Simulation summary

PBEsol run on B2NAs [P-4m2, No. 115], -1.5% uniaxial strain along [110] finished: softest optical mode frequency at q = 0 (negative if unstable) = 304.3 cm-1
r2SCAN run on Cu2O [Pn-3m, No. 224], at 8 GPa finished: computed min. direct gap = 0.902 eV; vs lab value: Cu2O (cuprite, Pn-3m) at ambient pressure: band gap = 2.1 eV
PBEsol run on Cd4Sr [I4/mmm, No. 139] (remark: without LO-TO splitting) finished: ω_max(Γ) = 153 cm-1
PBEsol run on GaBP2 [P3m1, No. 156] (remark: doubtful) finished: static dielectric constant κ = 11.2